At the HSE06 level, sulvanite-type copper tantalum telluride shows a calculated minimum vertical gap between the valence and conduction bands of 2.32 eV, a crystal density of 6.69 g/cm^3 and an energy relative to competing phases of -100 meV per atom.
At the r²SCAN level, zirconium niobium carbide (ZrNb₂C₂) [Immm] shows an electron–phonon coupling constant times mean square phonon energy (r2SCAN, including any spin–orbit correction) of 562 meV², a logarithmic average phonon frequency ω_log in r2SCAN, including any spin-orbit correction of 30.6 meV and a μ₀H_c(0 K) of 0 mT.
According to HSE06, AgCu2SbS4 [I-42m] has an E_form of -0.28 eV atom⁻¹.
According to r²SCAN, hafnium antimonide (Hf₅Sb₄) [P6₃/mcm] has a ħω_p (minimum over directions) of 2.58 eV, a maximum directional plasma frequency ωp,max of 4.27 eV, a plasma energy along the a direction of 2.58 eV, an ωp,b of 2.58 eV, a c-axis plasma energy ħω_p of 4.27 eV and an rms Fermi velocity of 3.41 10⁵ m/s.
According to HSE06, silver zinc indium telluride (AgZn₂InTe₄) [I4̄] has a calculated minimum vertical gap between the valence and conduction bands of 1.29 eV, a crystal density of 5.71 g/cm^3 and an energy relative to competing phases of 9 meV per atom.
At the G0W0 with spin-orbit coupling level, calcium tin arsenide (Ca₅Sn₂As₆) [Pbam] shows a calculated E_gap of 1.01 eV.
According to Boltzmann equation in r2SCAN+rVV10, In₂ZnGeAs₄ [I4̄2m] has a coherence fraction κC/(κP + κC) at room temperature from r2SCAN BTE calculations of 0.82 %, an anisotropy factor κ_lat(max)/κ_lat(min) at room temperature from the BTE with the r2SCAN meta-GGA of 1.03, a minimum over directions of the lattice thermal conductivity κl at room temperature from r2SCAN Boltzmann transport of 13.09 W m-1 K-1, a r2SCAN Boltzmann-equation mean phonon linewidth relative to frequency at room temperature of 1.07 %, an average lattice thermal conductivity at room temperature from the Boltzmann transport equation with r2SCAN of 13.35 W m-1 K-1 and a direction-averaged lattice thermal conductivity κL for 20 nm grains at room temperature from dispersion-corrected r2SCAN of 2.62 W m-1 K-1.
According to r²SCAN, lead gallium sulfide (Pb₂Ga₂S₅) [Pna2₁] has a magnetic moment per atom of 0.00 μB/atom.
At the r²SCAN level, AlB2-type zirconium diboride shows an e-ph-limited resistivity at room temperature, minimised over current direction of 4.84 μΩ-cm.
According to r²SCAN, the (11-20) surface of ScPd4Al3 [R-3m] has a surface energy of 1.30 J m⁻².
At the r²SCAN level, strontium lutetium oxide [Pnma] shows a high-frequency dielectric constant of 3.93, a lowest zone-centre optical mode frequency of 58 cm^-1, a maximum phonon frequency ω_max at Γ (with NAC) of 624 cm^-1, a frequency of the softest polar mode of 69 cm^-1 and a static birefringence of 0.209.
According to r²SCAN, BaGd2O4 [Pnma] (remark: without scattering by spins) has a BTE-calculated LTC along the a axis at room temperature using r2SCAN of 3.36 W m-1 K-1, a κL along b at room temperature (r2SCAN, phonon BTE) of 7.15 W m-1 K-1, a phonon thermal conductivity along the c axis at room temperature from r2SCAN Boltzmann transport calculations of 2.99 W m-1 K-1, an isotropic average of the lattice thermal conductivity tensor at room temperature without isotopic disorder (phonon Boltzmann equation, r2SCAN meta-GGA) of 4.54 W m-1 K-1 and a r2SCAN-BTE phonon thermal conductivity at room temperature, maximised over all directions of 7.15 W m-1 K-1.
According to an optimally tuned hybrid (PBE-based, with a spin-orbit correction), red lead [Pbam] has an excess of the minimum direct energy gap over Eg as predicted by the optimally tuned hybrid of 0.70 eV.
At the HSE06 level, InSiS3 [P-31m] shows an atomic volume of 25.4 A^3/atom.
According to r²SCAN, gallium(III) sulfide [R3̄m] has a r2SCAN electron-phonon coupling constant λ at a doping of 0.1 electrons per atom of 0.43, an α²F-weighted log-average phonon energy from r2SCAN with 0.1 excess electrons per atom of 16.3 meV, a r2SCAN superconducting transition temperature from anisotropic theory with 0.1 added electrons per atom of 1.1 K and a SC transition temperature (r2SCAN, electron-doped, 0.1 e⁻/atom) of 1.1 K.
According to Boltzmann equation in r2SCAN, with Hf's mass set to 47.9, indium hafnium oxide (In₂HfO₅) [Pnma] (temperature: 300, mass of: Hf, mass: 47.9) has a r2SCAN Boltzmann-transport lattice thermal conductivity κ_lat at room temperature, averaged over x, y and z, with the mass of one element artificially changed of 2.67 W m-1 K-1, a phonon thermal conductivity κph in the highest-κ direction at room temperature, from the Boltzmann equation with r2SCAN and a modified mass for one element of 2.92 W m-1 K-1, a smallest principal component of the lattice thermal conductivity tensor at room temperature from the Boltzmann transport equation with r²SCAN and a modified mass for one element of 2.21 W m-1 K-1, a r2SCAN-BTE phonon thermal conductivity anisotropy factor (highest/lowest direction) at room temperature after changing the atomic mass of one element of 1.32, a direction-averaged κL at room temperature without isotope scattering (r2SCAN phonon BTE, modified atomic mass for one element) of 2.68 W m-1 K-1 and an average frequency-normalised phonon broadening at room temperature from Boltzmann transport in r2SCAN with a modified mass for one element of 5.69 %.